Calculated properties

crystal	space group	case	method	remark	result
B4N2PSb	Cm	-2% biaxial strain in the (100) plane	rev-vdW-DF2	doubtful	energy relative to the unstrained cell 10.80 meV/atom
TcCuF6	R-3	+0.75% biaxial strain in the (0001) plane	r2SCAN	-	energy relative to the unstrained cell -0.030 meV/atom; mean in-plane stress, positive in tension 0.353 GPa
TaNbS₄	No. 187	-	LDA	doubtful: it includes the strain energy of another functional's geometry	energy of formation -1.22 eV/atom
ZrRuFeSn	P42/mmc	-	r2SCAN	-	density 9.588 g/cm³; mean distance to the nearest neighbour 2.743 Å